Calculated properties

| compound | space group | case | functional | result | lab value |
|---|---|---|---|---|---|
| rutile F<sub>2</sub>Mg | - | biaxially strained by +2% in the (110) plane | r2SCAN | lowest optical phonon at the zone centre (negative if imaginary) 96.12 cm⁻¹; mean electronic relative permittivity 1.946; long-wavelength refractive index (mean over directions) 1.395 | unstrained F2Mg (P42/mnm): refractive index 1.34 (polycrystal, at 5000 nm); unstrained F2Mg (rutile, P42/mnm): electronic permittivity 1.9 |
| C<sub>8</sub>H<sub>8</sub>Br<sub>4</sub> | P2<sub>1</sub>/c | - | PET-OMat-S+D3(BJ) (machine-learned potential) | lowest optical phonon at the zone centre (negative if imaginary) 24.50 cm⁻¹ | - |
| GeLuZn | P6<sub>3</sub>/mmc | - | SevenNet-l3i5 (machine-learned potential) | lowest optical phonon at the zone centre (negative if imaginary) -82.40 cm⁻¹ | - |
| GaPd<sub>8</sub>Ru<sub>2</sub> | C2/m | - | PET-OMat-S (machine-learned potential) | lowest optical phonon at the zone centre (negative if imaginary) 77.35 cm⁻¹ | - |
| ordered HfCo<sub>2</sub>Mg<sub>0.5</sub>Zn<sub>0.5</sub> | Amm2 | - | PET-OMat-S (machine-learned potential) | lowest optical phonon at the zone centre (negative if imaginary) 107.9 cm⁻¹ | - |
| La<sub>2</sub>Ni<sub>2</sub>O<sub>5</sub> | Pbam | - | MACE-MPA-0 (machine-learned potential) | lowest optical phonon at the zone centre (negative if imaginary) 54.07 cm⁻¹ | - |
| Cd<sub>2</sub>ClP | R3m | - | PET-OMAD-S (machine-learned potential) | lowest optical phonon at the zone centre (negative if imaginary) 31.09 cm⁻¹ | - |
| C<sub>9</sub>H<sub>7</sub>As<sub>3</sub> | P-1 | under 1 GPa pressure | r²SCAN+D3(BJ) | lowest optical phonon at the zone centre (negative if imaginary) 30.36 cm⁻¹ | - |
| AuNb | Pnma | - | r2SCAN | lowest optical phonon at the zone centre (negative if imaginary) 28.80 cm⁻¹ | - |
| C<sub>5</sub>Mo<sub>2</sub>Si<sub>2</sub>Ti | P3m1 | - | PET-OMAD-S (machine-learned potential) | lowest optical phonon at the zone centre (negative if imaginary) 49.71 cm⁻¹ | - |
| NiAs-type TiTe | P63/mmc | - | LDA | lowest optical phonon at the zone centre (negative if imaginary) 133.0 cm⁻¹ | - |
| GaTi<sub>6</sub>Zn | Pm-3 | - | PET-OMat-S (machine-learned potential) | lowest optical phonon at the zone centre (negative if imaginary) 139.6 cm⁻¹ | - |
| AlMn<sub>3</sub>Nb<sub>2</sub> | P4/mmm | - | PET-OMat-S (machine-learned potential) | lowest optical phonon at the zone centre (negative if imaginary) 102.5 cm⁻¹ | - |
| Nb4CoPt3Al4 | Pm | - | MACE-MPA-0 (machine-learned potential) | lowest optical phonon at the zone centre (negative if imaginary) 70.55 cm⁻¹ | - |
| CuF<sub>4</sub>Pb | C2/m | - | PBEsol | lowest optical phonon at the zone centre (negative if imaginary) 84.34 cm⁻¹ | - |
| Zr3W2 | I4/mmm | - | PET-MAD-S 1.6 (machine-learned potential) | lowest optical phonon at the zone centre (negative if imaginary) 58.50 cm⁻¹ | - |
| Al<sub>3</sub>O<sub>6</sub>Y | R-3 | - | PBEsol | lowest optical phonon at the zone centre (negative if imaginary) 94.58 cm⁻¹; mean electronic relative permittivity 3.473; long-wavelength refractive index (mean over directions) 1.864; birefringence (extraordinary less ordinary index) -0.114 | - |
| Sc4Po3Te | Pm-3m | - | PET-MAD-S 1.6 (machine-learned potential) | lowest optical phonon at the zone centre (negative if imaginary) -71.96 cm⁻¹ | - |
| C<sub>18</sub>H<sub>12</sub>N<sub>6</sub>NiS<sub>4</sub> | P-1 | under 1 GPa pressure | SevenNet-l3i5+D3(BJ) (machine-learned potential) | lowest optical phonon at the zone centre (negative if imaginary) 48.05 cm⁻¹ | - |
| Ag<sub>6</sub>NaSn<sub>2</sub> | P4/mmm | - | PBEsol | lowest optical phonon at the zone centre (negative if imaginary) 53.95 cm⁻¹ | - |
| AlCoGaY | Cmc2<sub>1</sub> | - | HSE06 | lowest optical phonon at the zone centre (negative if imaginary) 110.5 cm⁻¹ | - |
| Ga<sub>4</sub>S<sub>2</sub>Se<sub>3</sub> | C2/m | - | PET-OMat-S (machine-learned potential) | lowest optical phonon at the zone centre (negative if imaginary) 25.30 cm⁻¹ | - |
| C<sub>20</sub>H<sub>12</sub>As<sub>4</sub>S<sub>4</sub> | C2/c | - | HSE06+D3(BJ) | lowest optical phonon at the zone centre (negative if imaginary) 10.98 cm⁻¹ | - |
| LaSb | P4/mmm | on the lattice of PuSb | r2SCAN | lowest optical phonon at the zone centre (negative if imaginary) 96.61 cm⁻¹ | - |
| Cl<sub>6</sub>Cs<sub>2</sub>Np | Fm-3m | - | PBEsol | lowest optical phonon at the zone centre (negative if imaginary) 34.13 cm⁻¹ | - |
| NbSbTi | I4mm | - | PBEsol | lowest optical phonon at the zone centre (negative if imaginary) 173.3 cm⁻¹ | - |
| Co<sub>2</sub>NiPdPt<sub>4</sub> | Amm2 | - | PET-OMat-S (machine-learned potential) | lowest optical phonon at the zone centre (negative if imaginary) 43.44 cm⁻¹ | - |
| Co<sub>3</sub>O<sub>4</sub>Sr | Cmmm | - | PBEsol | lowest optical phonon at the zone centre (negative if imaginary) 104.8 cm⁻¹ | - |
| AlCdCl<sub>5</sub> | Immm | - | optB88-vdW | lowest optical phonon at the zone centre (negative if imaginary) -76.98 cm⁻¹ | - |
| NaS<sub>2</sub>Sc | R-3m | +3% [11-20] uniaxial strain | PBEsol | lowest optical phonon at the zone centre (negative if imaginary) 137.8 cm⁻¹; mean electronic relative permittivity 6.241; long-wavelength refractive index (mean over directions) 2.498 | - |
| C<sub>4</sub>H<sub>12</sub>F<sub>4</sub>O<sub>2</sub>S<sub>2</sub>Sn<sub>2</sub> | P-1 | under 3 GPa pressure | rVV10 | lowest optical phonon at the zone centre (negative if imaginary) 64.50 cm⁻¹ | - |
| Ga<sub>6</sub>Mo | Fm-3m | - | PET-OMat-S (machine-learned potential) | lowest optical phonon at the zone centre (negative if imaginary) 46.62 cm⁻¹ | - |